First-principles data

r2SCAN+rVV10 predicts that OTeZr in P4/nmm, No. 129 has an interlayer sliding barrier of 6.40 meV Å⁻² and an energy barrier for interlayer sliding at the more resistant gap if two exist of 6.40 meV Å⁻².
diffusion Monte Carlo on cohesion (with LDA's fixed nodes, against r2SCAN+rVV10) predicts that rock salt SrTe in Fm3̄m, No. 225 has a change in cohesive energy on going from DFT to diffusion QMC of -0.15 eV/atom.
r2SCAN predicts that Mn2Co3Si in P63/mmc has a shear modulus of 85 GPa and an E-modulus of 217 GPa.
r2SCAN+rVV10 predicts that N₂Sr₂Zn in I4/mmm, No. 139 has a shear modulus of 39 GPa and an E-modulus of 99 GPa.
HSE06 predicts that rhombohedral BiFeO₃ in R3c, No. 161 has a calculated band gap of 3.45 eV.
HSE06 predicts that Al₂MnTe₄ in I4̄2m, No. 121 has a calculated direct gap E_g^dir of 2.18 eV and a calculated electronic band gap E_g with SOC included of 1.82 eV.
r2SCAN predicts that CsN₂V in Fd3̄m, No. 227 has an average volume per atom of 18.0 Å^3/atom.
In experiments on Pd9Si2 (Pnma), the density is 10.65 g/cm³ (orthorhombic). r2SCAN predicts that Pd9Si2 in Pnma has a ρ_calc of 10.52 g/cm^3, a decomposition energy (negative if stable) of -9 meV/atom, a cohesive energy of 4.65 eV/atom and a DOS at the Fermi level of 0.42 per eV per atom.
LDA predicts that the (211) surface of ScAu2Al in Fm-3m has a surface formation energy of 1.44 J/m^2.
r2SCAN predicts that As₂Ni₅O₁₂ in C2/m, No. 12 has an energy of the FM state above the lowest magnetic order (collinear or noncollinear) of 17 meV per magnetic atom.
r2SCAN predicts that the (11-20) surface of MnIr2Al4 in R-3m has a surface formation energy of 1.85 J/m^2.
r2SCAN predicts that In₈Li₂Pt in P4/mmm, No. 123 has a ρ_calc of 7.50 g/cm^3, a decomposition energy (negative if stable) of 16 meV/atom, a cohesive energy of 2.85 eV/atom and a DOS at the Fermi level of 0.30 per eV per atom.
HSE06 predicts that Ca₂N₃P in Cmce, No. 64 has a calculated band gap of 3.90 eV.
r2SCAN gives the (021) surface of Y3Ag in Pnma a surface formation energy of 1.16 J/m^2.
r2SCAN predicts that TiMn6Al5 in Immm has a site magnetic moment (max.) of 3.37 μB, a magnetization of 1.24 T, an abs(P(E_F)) of 33 % and an E(lowest non-FM order) − E(FM) of 40 meV per magnetic atom.
r2SCAN+rVV10 predicts that the (20-1) surface of AgInTeSe in Cc has a surface formation energy of 0.42 J/m^2.
r2SCAN gives Ge₂Zr in Cmcm, No. 63 a net magnetic moment μ of 0.00 μ_B/atom.
r2SCAN predicts that phase II Na₂O₄S has a calculated band gap of 6.05 eV.
r2SCAN+rVV10 gives a (210) slab of rock salt PbPo a surface formation energy of 0.39 J/m^2.
r2SCAN predicts that HfO₆Pb₂Zr in Cm, No. 8 has an average volume per atom of 14.5 Å^3/atom.
r2SCAN predicts that AsNiZr₂ in P2₁/m, No. 11 has a net magnetic moment μ of 0.00 μ_B/atom.
r2SCAN gives BLaPt₄ in P6/mmm, No. 191 a compression modulus of 191 GPa.
AFQMC on cohesion (against r2SCAN) gives Li2MgGeTe4 in I-4 an auxiliary-field quantum Monte Carlo correction to the cohesive energy of 0.09 eV/atom.
r2SCAN predicts that AlCo₂Si in Fm3̄m, No. 225 has an average volume per atom of 10.8 Å^3/atom.
r2SCAN gives B₄Mo₃Ti in Amm2, No. 38 an average volume per atom of 10.3 Å^3/atom.
HSE06 gives Na₂O₆TeZr in R3̄, No. 148 a HSE06 Young's modulus of 201 GPa, a shear modulus of 79 GPa, a bulk modulus (K) of 144 GPa, a lowest shear modulus over all planes and directions of 58.5 GPa and a k_min of 1.598 W/m-K.
r2SCAN gives Pt₄V in Cmmm, No. 65 a net magnetic moment μ of 0.00 μ_B/atom.
When AlI3 (P21/c) is measured, the cohesive energy is 209 kcal/mol (298 K). diffusion Monte Carlo on cohesion (with LDA's fixed nodes) predicts that AlI₃ in C2/m, No. 12 has a DMC cohesive energy of 2.69 eV/atom.
r2SCAN gives Hf3NiP2 in Pnma an average volume per atom of 16.2 Å^3/atom.
r2SCAN gives Sr3Ga2O6 in I4/mmm a shear modulus of 61 GPa and an E-modulus of 158 GPa.
r2SCAN predicts that a (112̄) slab of C₄TaV₅ in C2/m, No. 12 has a work function φ of 4.14 eV.
r2SCAN gives TaMnAl in Imma a compression modulus of 149 GPa.